Calculated properties

Ag2MgSnSe4 (No. 82) / GW (G0W0 from r²SCAN) / computed E_g 1.59 eV
ZnMn3O10 (No. 1) / r²SCAN+U+rVV10 shifted to the HSE06 gap / refractive index at 589 nm in a direction 56° from the a axis 2.25 / index of refraction at 589 nm along a principal axis tilted 27° from b 2.26
La4PdGa3 (Pmm2) / r2SCAN / magnetic moment per atom 0.00 μB/atom
Na3UGe2Se6 (C2/m) / r²SCAN+rVV10 / formation energy relative to the convex hull 40 meV/atom
Mo3Te4(10-11)/NbAs(001) / r²SCAN+rVV10 (remark: the work of separation and contact potential missed their lab checks) / work of separation per unit area 0.71 J/m^2 / ΔΦ (Mo3Te4 relative to NbAs) 0.53 eV
ordered Cd0.75Zn0.25Se (No. 215), interstitial cadmium / r²SCAN+rVV10 with HSE06 band edges (remark: further charges may be stable) / transition level ε(+1/+2) measured from the VBM 1.63 eV / transition level ε(+1/+2) measured down from the CBM 0.06 eV / transition level ε(0/+1) measured from the VBM 1.68 eV / transition level ε(0/+1) measured down from the CBM 0.02 eV
CaPtCd (No. 62) / r2SCAN / zz component of the Pt electric-field-gradient tensor in its principal axis system -13.7 ×10²¹ V/m² / EFG asymmetry parameter η at the Pt site 0.95
Bi3AsS6 (No. 11), electron transport / HSE06 + SOC / Seebeck coefficient S at room temperature and doping concentration 1e+21 cm⁻³ -17 uV/K
CaAu (No. 62) / r2SCAN / zz component of the Au electric-field-gradient tensor in its principal axis system 13.2 ×10²¹ V/m² / EFG asymmetry parameter η at the Au site 0.63
Sr2CrRuO6 (C2/m) / r2SCAN / site-averaged Cr spin moment (incl. induced contributions) 2.65 Bohr magnetons / site-averaged Ru spin moment (incl. induced contributions) 2.65 Bohr magnetons
K3As (P63/mmc) / r²SCAN + SOC (remark: The undoped crystal's own electrons and holes change the coefficient by 10 μV/K or more up to 10¹⁹ per cm³ at 600 K and up to 10²⁰ at 900 K, and the second set's often at heavier doping and lower temperature too. Those values, of which some even have their sign reversed, hang on the gap, and on giving electrons and holes the same relaxation time. r2SCAN usually makes a gap too narrow. HSE06 gives these bands a gap of 0.71 eV; The holes are so heavy that they may hop rather than move in bands, which the calculation assumes) / intrinsic carrier density at room temperature 1.5e+15 cm⁻³
TaMoCo4 (No. 164) / r²SCAN + SOC / magnetic anisotropy energy density -3.12 MJ/m³ / magneto-crystalline anisotropy energy E_MCA -0.37 meV per magnetic atom
RbTlOsCl6 (No. 5) / r²SCAN+rVV10 / electron effective mass along c 4.1 mₑ / electron effective mass m_e* along the b direction 26 mₑ
Ni2AuGa2 (No. 127), 197Au Mössbauer effect / r2SCAN / QS(Au) 0.50 mm/s / zz component of the Au electric-field-gradient tensor in its principal axis system 4.68 ×10²¹ V/m² / EFG asymmetry parameter η at the Au site 0.00
melt-quenched amorphous La0.1818Si0.1818O0.6364, copper interstitial defect, mean over sites / HSE06 (remark: this method missed its lab check; a learned potential made the glass; often inside a band) / E_vert(+1→+2) referenced to the valence band maximum 0.13 eV / unrelaxed charge transition level, energy below E_CBM, +1 → +2 in the +1 geometry 5.70 eV
SiO2(111) (α-cristobalite structure)–CuAu(101) interface / r²SCAN+rVV10 with HSE06 band edges / Schottky barrier Φ_n 3.20 eV
NaTlIrF6 (P-31c), 193Ir Mössbauer spectrum / r2SCAN / QS(Ir) 6.96 mm/s / zz component of the Ir electric-field-gradient tensor in its principal axis system 45.2 ×10²¹ V/m² / EFG asymmetry parameter η at the Ir site 0.00
Co2Al9(101)/Cu2MgSiSe4(110) / r²SCAN+rVV10 / potential step due to the interface dipole -0.26 eV
NbRh4Pt4 (I4/mmm) / r2SCAN / zz component of the Pt electric-field-gradient tensor in its principal axis system -2.96 ×10²¹ V/m² / EFG asymmetry parameter η at the Pt site 0.06
ordered Ba0.375Sr0.625MoO3 (No. 16) / r²SCAN+U shifted to the HSE06 gap / optical constant n at 589 nm 2.26
VRhIrZn (Pmm2) / r²SCAN + SOC / magnetic anisotropy energy density 0.20 MJ/m³ / magneto-crystalline anisotropy energy E_MCA 0.069 meV per magnetic atom
LaTa3O9 (No. 62), interstitial oxygen / r²SCAN with HSE06 band edges / transition level ε(+1/+2) measured from the VBM 0.04 eV
SrMgIrO6 (P312) / r2SCAN / zz component of the Ir electric-field-gradient tensor in its principal axis system -6.49 ×10²¹ V/m² / EFG asymmetry parameter η at the Ir site 0.00 / magnitude of e²qQ/h at the Ir site 128 MHz / highest NQR transition frequency for Ir 64.0 MHz
Sr4NiAu (No. 15) / r2SCAN / magnitude of e²qQ/h at the Au site 110 MHz / highest NQR transition frequency for Au 55.3 MHz